Q: What does DFT (r2SCAN) give for an In atom (bonded to 5 O at 2.02 to 2.22 Å) in amorphous InGaZnO_x (In/Ga/Zn molar ratio 10/1/1) (quenched structure 2, no defects) (remark: such values missed their lab check, which had only other elements; a learned potential made the glass)?
A: The quadrupole coupling C_Q of ¹¹⁵In is -200 MHz and the field-gradient asymmetry η is 0.39.

Q: What does LAK on r²SCAN geometries give for an In atom (bonded to 4 O; to 5 O without the defect; 2.27 Å from the defect) at an O vacancy (charge +2; the missing O was bonded to 2 In, 1 Ga and 1 Zn; nearest metals In at 2.3 Å, Zn at 2.4 Å, In at 2.4 Å, Ga at 2.7 Å and Zn at 3.2 Å) in amorphous InGaZnO4 quenched at 3 K/ps (remark: such values missed their lab check, which had only other elements; a learned potential made the glass)?
A: The quadrupole coupling C_Q of ¹¹⁵In is 366 MHz.

Task: estimate the DFT (r2SCAN) result for an In atom (bonded to 6 O; 3.73 Å from the defect) at an O vacancy holding one H (charge -1; as H on metal; the missing O was bonded to 2 In and 1 Ga; nearest metals In at 1.7 Å, In at 1.8 Å, In at 2.1 Å, In at 3.0 Å and In at 3.6 Å) in amorphous InGaZnO_x (In/Ga/Zn molar ratio 4/1/1) (remark: such values missed their lab check, which had only other elements; a learned potential made the glass; it may ionize in a larger cell; metals trap two of the electrons, and in HSE06 such forms are almost never as stable as charge +1).
Answer: quadrupole coupling C_Q of ¹¹⁵In -134 MHz and field-gradient asymmetry η 0.69

Q: What does HSE06 on r²SCAN geometries give for an In atom (bonded to 5 O at 2.05 to 2.31 Å) (the lower in coupling of 2 such) in amorphous InGaZnO_x (In/Ga/Zn molar ratio 3/1/1) (quenched structure 2, no defects) (remark: such values missed their lab check, which had only other elements; a learned potential made the glass)?
A: The quadrupole coupling C_Q of ¹¹⁵In is -266 MHz.

Task: estimate the HSE06 on r²SCAN geometries result for an In atom (bonded to 5 O; 3.93 Å from the defect) at interstitial H (charge -1; as H on metal; nearest metals Zn at 1.6 Å, In at 1.9 Å, Zn at 2.7 Å, Zn at 2.8 Å and Zn at 2.8 Å) in amorphous In-Zn oxide (In:Zn = 1:2) (remark: such values missed their lab check, which had only other elements; a learned potential made the glass; the structure isn't a minimum in HSE06; usually not the lowest form at this charge; the sign means little, as η is near 1).
Answer: quadrupole coupling C_Q of ¹¹⁵In -147 MHz

Q: What does LAK on r²SCAN geometries give for an In atom (bonded to 6 O; to 5 O without the defect; 3.10 Å from the defect) at interstitial H (charge -1; as H on metal; nearest metals In at 1.7 Å, In at 2.0 Å, In at 3.0 Å, In at 3.1 Å and In at 3.1 Å) in amorphous-phase In2O3 (remark: such values missed their lab check, which had only other elements; a learned potential made the glass; usually not the lowest form at this charge; includes a lasting rearrangement of the glass)?
A: The quadrupole coupling C_Q of ¹¹⁵In is 345 MHz.

Task: estimate the DFT (r2SCAN) result for an In atom (bonded to 6 O at 2.10 to 2.29 Å) in amorphous InGaZnO_x (In/Ga/Zn molar ratio 2/2/1) (quenched structure 3, no defects) (remark: such values missed their lab check, which had only other elements; a learned potential made the glass; the sign means little, as η is near 1).
Answer: quadrupole coupling C_Q of ¹¹⁵In 149 MHz and field-gradient asymmetry η 0.93

Q: What does LAK on r²SCAN geometries give for an In atom (bonded to 6 O; 3.82 Å from the defect) at an O vacancy holding one H (charge +1; as H on metal; the missing O was bonded to 1 In and 3 Zn; nearest metals Zn at 1.7 Å, Zn at 1.9 Å, In at 2.2 Å, Zn at 2.5 Å and Ga at 3.6 Å) in amorphous InGaZnO_x (In/Ga/Zn molar ratio 1/1/4) (remark: such values missed their lab check, which had only other elements; a learned potential made the glass)?
A: The quadrupole coupling C_Q of ¹¹⁵In is 89 MHz.

Q: What does LAK on r²SCAN geometries give for an In atom (bonded to 4 O at 1.98 to 2.14 Å) in amorphous InGaZnO_x (In/Ga/Zn molar ratio 1/2/1) (quenched structure 2, no defects) (remark: such values missed their lab check, which had only other elements; a learned potential made the glass)?
A: The quadrupole coupling C_Q of ¹¹⁵In is -342 MHz.

Q: What does r²SCAN with semicore states give for an In atom (bonded to 5 O at 2.10 to 2.35 Å) in non-crystalline In-Zn oxide of metal composition In:Zn = 1:5 (quenched structure 1, no defects) (remark: such values missed their lab check, which had only other elements; a learned potential made the glass; the sign means little, as η is near 1)?
A: The quadrupole coupling C_Q of ¹¹⁵In is 118 MHz.

Q: What does LAK on r²SCAN geometries give for an In atom (bonded to 5 O at 2.14 to 2.32 Å) in amorphous InGaZnO_x (In/Ga/Zn molar ratio 5/1/6) (quenched structure 4, no defects) (remark: such values missed their lab check, which had only other elements; a learned potential made the glass)?
A: The quadrupole coupling C_Q of ¹¹⁵In is 176 MHz.

Task: estimate the LAK on r²SCAN geometries result for an In atom (bonded to 6 O; 3.66 Å from the defect) at interstitial H (charge -1; as H on metal; nearest metals In at 1.8 Å, In at 2.1 Å, Zn at 2.3 Å, In at 3.2 Å and In at 3.3 Å) in amorphous In-Ga-Zn oxide (In:Ga:Zn = 5:1:3) (remark: such values missed their lab check, which had only other elements; a learned potential made the glass; usually not the lowest form at this charge; includes a lasting rearrangement of the glass; the sign means little, as η is near 1).
Answer: quadrupole coupling C_Q of ¹¹⁵In 180 MHz

Q: What does LAK on r²SCAN geometries give for an In atom (bonded to 6 O; 2.82 Å from the defect) at interstitial H (charge +1; as a hydroxyl; nearest metals In at 2.6 Å, In at 2.6 Å, Ga at 2.8 Å, In at 2.8 Å and In at 3.2 Å) in non-crystalline In-Ga oxide of metal composition In:Ga = 3:1 (remark: such values missed their lab check, which had only other elements; a learned potential made the glass; includes a lasting rearrangement of the glass)?
A: The quadrupole coupling C_Q of ¹¹⁵In is 264 MHz.

Task: estimate the HSE06 on r²SCAN geometries result for an In atom (bonded to 7 O at 2.07 to 2.46 Å) in non-crystalline In-Ga oxide of metal composition In:Ga = 2:1 (quenched structure 2, no defects) (remark: such values missed their lab check, which had only other elements; a learned potential made the glass).
Answer: quadrupole coupling C_Q of ¹¹⁵In -303 MHz

Task: estimate the HSE06 on r²SCAN geometries result for an In atom (bonded to 6 O; to 5 O without the defect; 3.01 Å from the defect) at an O vacancy (charge +2; the missing O was bonded to 2 In and 1 Zn; nearest metals In at 2.1 Å, Zn at 2.2 Å, In at 2.3 Å, Zn at 2.9 Å and In at 2.9 Å) in amorphous In-Zn oxide (In:Zn = 1:1) (remark: such values missed their lab check, which had only other elements; a learned potential made the glass).
Answer: quadrupole coupling C_Q of ¹¹⁵In 357 MHz

Q: What does HSE06 on r²SCAN geometries give for an In atom (bonded to 6 O; 2.88 Å from the defect) at interstitial H (charge -1; as a hydroxyl; nearest metals Zn at 2.3 Å, Zn at 2.5 Å, In at 2.6 Å, In at 2.6 Å and In at 2.9 Å) in amorphous In-Ga-Zn oxide (In:Ga:Zn = 3:1:2) (remark: such values missed their lab check, which had only other elements; a learned potential made the glass; it may ionize in a larger cell; metals trap two of the electrons, and in HSE06 such forms are almost never as stable as charge +1; the sign means little, as η is near 1)?
A: The quadrupole coupling C_Q of ¹¹⁵In is -301 MHz.

Q: What does DFT (r2SCAN) give for an In atom (bonded to 6 O; 2.56 Å from the defect) at interstitial H (charge +1; as a hydroxyl; nearest metals Ga at 2.4 Å, In at 2.5 Å, Zn at 2.6 Å, In at 2.6 Å and Zn at 3.0 Å) in amorphous InGaZnO_x (In/Ga/Zn molar ratio 2/1/1) (remark: such values missed their lab check, which had only other elements; a learned potential made the glass; the sign means little, as η is near 1)?
A: The quadrupole coupling C_Q of ¹¹⁵In is 178 MHz and the field-gradient asymmetry η is 0.94.

Task: estimate the LAK on r²SCAN geometries result for an In atom (bonded to 6 O; 2.77 Å from the defect) at interstitial H (charge +1; as a hydroxyl; nearest metals In at 2.7 Å, Ga at 2.7 Å, In at 2.8 Å, In at 2.8 Å and Ga at 3.2 Å) in amorphous InGaZnO_x (In/Ga/Zn molar ratio 4/2/3) (remark: such values missed their lab check, which had only other elements; a learned potential made the glass).
Answer: quadrupole coupling C_Q of ¹¹⁵In -204 MHz

Q: What does HSE06 on r²SCAN geometries give for an In atom (bonded to 4 O; 1.82 Å from the defect) at an O vacancy holding one H (charge -1; as H on metal; the missing O was bonded to 3 In and 1 Ga; nearest metals Ga at 1.7 Å, In at 1.8 Å, In at 2.5 Å, Ga at 3.6 Å and Ga at 3.7 Å) in non-crystalline In-Ga oxide of metal composition In:Ga = 1:1 (remark: such values missed their lab check, which had only other elements; a learned potential made the glass; metals trap two of the electrons, and in HSE06 such forms are almost never as stable as charge +1)?
A: The quadrupole coupling C_Q of ¹¹⁵In is 315 MHz.

Task: estimate the HSE06 on r²SCAN geometries result for an In atom (bonded to 6 O; 3.59 Å from the defect) at an O vacancy holding one H (charge +1; as H on metal; the missing O was bonded to 2 In and 2 Ga; nearest metals In at 2.0 Å, Ga at 2.3 Å, In at 2.3 Å, Ga at 2.4 Å and In at 2.9 Å) in amorphous InGaZnO_x (In/Ga/Zn molar ratio 3/2/1) (remark: such values missed their lab check, which had only other elements; a learned potential made the glass).
Answer: quadrupole coupling C_Q of ¹¹⁵In 263 MHz

Task: estimate the DFT (r2SCAN) result for an In atom (bonded to 6 O at 2.06 to 2.60 Å) in amorphous InGaZnO_x (In/Ga/Zn molar ratio 1/1/2) (quenched structure 2, no defects) (remark: such values missed their lab check, which had only other elements; a learned potential made the glass).
Answer: quadrupole coupling C_Q of ¹¹⁵In -288 MHz and field-gradient asymmetry η 0.28